Calculated properties

Q: What does r2SCAN+rVV10 give for KMg₂Cd₂As₃ (space group R3̄m, #166)?
A: The principal component of the electric field gradient at the potassium site is -0.66 ×10²¹ V/m², the EFG asymmetry parameter η at the K site is 0.00, the K quadrupolar coupling constant C_Q (absolute value) is 0.966 MHz, the highest-frequency K NQR line is 0.483 MHz, the principal component of the electric field gradient at the magnesium site is -1.54 ×10²¹ V/m² and the EFG asymmetry parameter η at the Mg site is 0.00.